Simulation summary

Crystal & Symmetry & Case & Functional & Result \\
\hline
KEu$_{2}$TaO$_{5}$ & Immm, #71 & U: 5, valence: 2 & r2SCAN+U, with Eu²⁺ and U = 5 eV & r2SCAN+U energy of the highest occupied 4f state 2.0 eV; position of the lowest unoccupied 4f level (r2SCAN+U) 12.7 eV \\
tin hypothiodiphosphate (Sn$_{2}$P$_{2}$S$_{6}$) & C2/m, #12 & - & HSE & calculated E$_{g}$^dir 3.07 eV \\
Sr$_{2}$Fe$_{2}$O$_{5}$ & Pnma, #62 & - & r2SCAN+U & net magnetic moment μ 0.00 μ_B/atom \\
AgCaPO$_{4}$ & P3m1, #156 & - & r2SCAN+rVV10 & calculated band gap E$_{g}$ 2.88 eV \\